Calculated properties

Compound & Method & Work of separation [J/m²] & Minimum interfacial distance [angstrom] & Interface dipole Δ [eV] \\
\hline
InSe(0001) [P6₃/mmc]/cubic PbS(111) stack & r²SCAN+rVV10 & 0.271 & 3.51 & 0.556 \\